Simulation summary

Calculations on an ordered alloy with S on 1 of 8 N sites in AlN in P63mc (wurtzite structure, neutral Al8N7S cell of symmetry P3m1, in tension along [0001], other stresses relaxed) with DFT-PBEsol yield a true tensile stress σ at ε = 12.8% of 29.6 GPa, a true tensile stress σ at ε = 13.1% of 29.6 GPa, a true tensile stress σ at ε = 13.4% of 28.7 GPa and a true tensile stress σ at ε = 15% of 21.1 GPa. Calculations on hexagonal tantalum nitride in P-6m2 (structure type WC, [0001] tensile test at a constant 4 GPa confining pressure, otherwise relaxed, stress and strain zeroed after hydrostatic loading) with DFT-PBEsol (remark: past the first instability in r2SCAN) yield a true tensile stress σ at ε = 17.5% of 97.3 GPa, a true tensile stress σ at ε = 20% of 105.1 GPa, a true tensile stress σ at ε = 22.5% of 111.5 GPa, a true tensile stress σ at ε = 25% of 116.7 GPa, a true tensile stress σ at ε = 27.5% of 120.6 GPa and a true tensile stress σ at ε = 30% of 122.8 GPa. With DFT-PBEsol, we obtain for cubic germanium in Fd-3m (under [100] uniaxial tensile stress) a true tensile stress σ at ε = 1% of 0.91 GPa, a true tensile stress σ at ε = 2.5% of 2.31 GPa, a true tensile stress σ at ε = 5% of 4.63 GPa, a true tensile stress σ at ε = 7.5% of 6.87 GPa, a true tensile stress σ at ε = 10% of 8.98 GPa and a true tensile stress σ at ε = 12.5% of 10.8 GPa. With DFT-r2SCAN, we obtain for cubic gallium arsenide in F-43m ([100] tensile test at a constant confining pressure of 4 GPa, other stresses relaxed, stress and strain measured from the hydrostatically compressed state) a true tensile stress σ at ε = 15% of 15.3 GPa, a true tensile stress σ at ε = 17.5% of 17.7 GPa, a true tensile stress σ at ε = 20% of 19.8 GPa, a true tensile stress σ at ε = 22.5% of 21.4 GPa, a true tensile stress σ at ε = 25% of 22.6 GPa and a true tensile stress σ at ε = 27.5% of 23.5 GPa. Calculations on cubic silicon in Fd-3m (stretched along [100] with all other stress components relaxed to a constant 2 GPa hydrostatic tension, stress and strain in excess of their hydrostatic values) with DFT-PBEsol yield a true tensile stress σ at ε = 15% of 18.5 GPa, a true tensile stress σ at ε = 17.5% of 20.9 GPa, a true tensile stress σ at ε = 20% of 22.9 GPa, a true tensile stress σ at ε = 22.5% of 24.1 GPa, a true tensile stress σ at ε = 25% of 24.8 GPa and a true tensile stress σ at ε = 27.5% of 24.4 GPa. Calculations on cubic boron arsenide in F-43m (under [111] uniaxial tensile stress) with RPBE yield a true tensile stress σ at ε = 14.3% of 24.8 GPa, a true tensile stress σ at ε = 15% of 24.7 GPa, a true tensile stress σ at ε = 16.2% of 24.1 GPa and a true tensile stress σ at ε = 17.5% of 22.6 GPa. With RPBE, we obtain for cubic ruthenium aluminide in Pm-3m (stretched along [100] with all other stress components relaxed to a constant 2 GPa hydrostatic tension, stress and strain in excess of their hydrostatic values) a true tensile stress σ at ε = 1% of 1.96 GPa, a true tensile stress σ at ε = 2.5% of 4.73 GPa, a true tensile stress σ at ε = 5% of 8.94 GPa, a true tensile stress σ at ε = 7.5% of 12.7 GPa, a true tensile stress σ at ε = 10% of 15.9 GPa and a true tensile stress σ at ε = 12.5% of 18.6 GPa. With DFT-r2SCAN, we obtain for rhombohedral lithium tantalate in R3c (LiNbO3 prototype, [0001] tensile loading, all other stresses zero) a true tensile stress σ at ε = 1% of 2.37 GPa, a true tensile stress σ at ε = 2.5% of 5.95 GPa, a true tensile stress σ at ε = 5% of 11.7 GPa, a true tensile stress σ at ε = 7.5% of 17.1 GPa, a true tensile stress σ at ε = 10% of 21.9 GPa and a true tensile stress σ at ε = 12.5% of 26.0 GPa. With DFT-r2SCAN, we obtain for an ordered alloy with C substituting for 1 of 8 P atoms in indium phosphide in F-43m (charge-neutral In8P7C cell with F-43m symmetry, under [111] uniaxial tensile stress, remaining stresses zero) a true tensile stress σ at ε = 1% of 1.00 GPa, a true tensile stress σ at ε = 2.5% of 2.50 GPa, a true tensile stress σ at ε = 5% of 4.97 GPa, a true tensile stress σ at ε = 7.5% of 7.41 GPa, a true tensile stress σ at ε = 10% of 9.67 GPa and a true tensile stress σ at ε = 12.5% of 11.5 GPa. Calculations on cubic niobium nitride in Fm-3m (under [111] uniaxial tensile stress) with DFT-PBEsol (remark: in r2SCAN the structure is unstable, or nearly so, even before it's strained) yield a true tensile stress σ at ε = 1% of 1.94 GPa, a true tensile stress σ at ε = 2.5% of 5.08 GPa, a true tensile stress σ at ε = 5% of 10.8 GPa, a true tensile stress σ at ε = 7.5% of 15.7 GPa, a true tensile stress σ at ε = 10% of 19.7 GPa and a true tensile stress σ at ε = 11.2% of 20.5 GPa. With DFT-r2SCAN, we obtain for cubic cobalt disilicide in Fm-3m (fluorite-type structure, in uniaxial strain normal to (100), lateral lattice held) (remark: run without spin, though a magnetic state lies lower at the highest stress) a true tensile stress σ at ε = 18% of 27.0 GPa, a true tensile stress σ at ε = 21% of 28.9 GPa and a true tensile stress σ at ε = 24% of 30.5 GPa. Calculations on cubic carbon in Fd-3m ([100] tensile test at a constant confining pressure of 8 GPa, other stresses relaxed, stress and strain measured from the hydrostatically compressed state) with DFT-PBEsol yield a true tensile stress σ at ε = 30% of 216.7 GPa, a true tensile stress σ at ε = 32.5% of 223.4 GPa, a true tensile stress σ at ε = 35% of 228.2 GPa, a true tensile stress σ at ε = 37.5% of 230.7 GPa, a true tensile stress σ at ε = 40% of 229.4 GPa and a true tensile stress σ at ε = 42.5% of 227.6 GPa. With RPBE, we obtain for cubic iridium in Fm-3m (stretched along [100] with all other stress components relaxed to a constant 2 GPa hydrostatic tension, stress and strain in excess of their hydrostatic values) (remark: past the first instability in r2SCAN) a true tensile stress σ at ε = 27.5% of 43.3 GPa and a true tensile stress σ at ε = 30% of 42.5 GPa. With DFT-PBEsol, we obtain for hexagonal tungsten carbide in P-6m2 (WC prototype, [10-10] tensile loading, all other stresses zero) a true tensile stress σ at ε = 1% of 6.26 GPa, a true tensile stress σ at ε = 2.5% of 15.3 GPa, a true tensile stress σ at ε = 5% of 29.1 GPa, a true tensile stress σ at ε = 7.5% of 41.4 GPa, a true tensile stress σ at ε = 10% of 52.2 GPa and a true tensile stress σ at ε = 12.5% of 61.1 GPa. With DFT-PBEsol, we obtain for hexagonal gallium nitride in P6_3mc (hexagonal wurtzite, one-dimensional strain perpendicular to (0001), lateral cell dimensions kept constant) a true tensile stress σ at ε = 1.2% of 4.46 GPa, a true tensile stress σ at ε = 3% of 10.8 GPa, a true tensile stress σ at ε = 6% of 20.2 GPa, a true tensile stress σ at ε = 9% of 27.6 GPa, a true tensile stress σ at ε = 12% of 32.0 GPa and a true tensile stress σ at ε = 13.3% of 32.3 GPa. With DFT-r2SCAN, we obtain for La2O3 in P-3m1 (A-type structure, in tension along [10-10], other stresses relaxed) a true tensile stress σ at ε = 1% of 0.84 GPa, a true tensile stress σ at ε = 2.5% of 1.99 GPa, a true tensile stress σ at ε = 5% of 3.65 GPa, a true tensile stress σ at ε = 7.5% of 5.13 GPa, a true tensile stress σ at ε = 10% of 6.44 GPa and a true tensile stress σ at ε = 12.5% of 7.73 GPa. With DFT-r2SCAN, we obtain for cubic molybdenum in Im-3m ([100] tensile test at a constant confining pressure of 8 GPa, other stresses relaxed, stress and strain measured from the hydrostatically compressed state) a true tensile stress σ at ε = 1% of 4.25 GPa, a true tensile stress σ at ε = 2.5% of 10.3 GPa, a true tensile stress σ at ε = 5% of 19.3 GPa, a true tensile stress σ at ε = 7.5% of 26.4 GPa, a true tensile stress σ at ε = 10% of 31.5 GPa and a true tensile stress σ at ε = 12.5% of 33.7 GPa. Calculations on trigonal silica in P3_121 (α-quartz phase, strained along the (10-10) normal, zero transverse strain) with RPBE (remark: past the peak, where the crystal may have given way) yield a true tensile stress σ at ε = 31.5% of 40.2 GPa. With RPBE, we obtain for hexagonal ruthenium in P6_3/mmc ([0001] tensile test at a constant confining pressure of 8 GPa, other stresses relaxed, stress and strain measured from the hydrostatically compressed state) (remark: past the first instability in r2SCAN) a true tensile stress σ at ε = 25% of 51.5 GPa. Calculations on tetragonal zirconia in P4_2/nmc (tetragonal structure, in tension along [001], other stresses relaxed) with DFT-PBEsol yield a true tensile stress σ at ε = 1% of 2.76 GPa and a true tensile stress σ at ε = 2.5% of 6.41 GPa. Calculations on rhombohedral alumina in R-3c (corundum structure, uniaxial tension along [0001], all other stress components relaxed) with DFT-PBEsol yield a true tensile stress σ at ε = 1% of 4.19 GPa, a true tensile stress σ at ε = 2.5% of 10.4 GPa, a true tensile stress σ at ε = 5% of 20.6 GPa, a true tensile stress σ at ε = 7.5% of 30.3 GPa, a true tensile stress σ at ε = 10% of 39.5 GPa and a true tensile stress σ at ε = 12.5% of 48.0 GPa. With RPBE, we obtain for cubic palladium in Fm-3m (under [110] uniaxial tensile stress) a true tensile stress σ at ε = 10.6% of 3.48 GPa, a true tensile stress σ at ε = 11.2% of 3.36 GPa and a true tensile stress σ at ε = 12.5% of 2.99 GPa. Calculations on hexagonal silicon carbide in P6_3mc (4H, loaded perpendicular to the (11-20) planes, transverse cell dimensions clamped) with DFT-PBEsol yield a true tensile stress σ at ε = 18% of 52.1 GPa, a true tensile stress σ at ε = 21% of 54.8 GPa, a true tensile stress σ at ε = 24% of 56.4 GPa, a true tensile stress σ at ε = 27% of 57.0 GPa, a true tensile stress σ at ε = 30% of 56.7 GPa and a true tensile stress σ at ε = 33% of 55.7 GPa. Calculations on cubic tantalum in Im-3m (stretched along [111] with all other stress components relaxed to a constant 2 GPa hydrostatic tension, stress and strain in excess of their hydrostatic values) with DFT-PBEsol (remark: past the first instability in r2SCAN) yield a true tensile stress σ at ε = 35% of 29.0 GPa, a true tensile stress σ at ε = 37.5% of 28.9 GPa and a true tensile stress σ at ε = 40% of 27.6 GPa. Calculations on InSb in F-43m (in tension along [100], other stresses relaxed) with DFT-PBEsol yield a true tensile stress σ at ε = 15% of 6.32 GPa, a true tensile stress σ at ε = 17.5% of 7.22 GPa, a true tensile stress σ at ε = 20% of 7.90 GPa, a true tensile stress σ at ε = 22.5% of 8.45 GPa, a true tensile stress σ at ε = 25% of 8.87 GPa and a true tensile stress σ at ε = 27.5% of 9.01 GPa.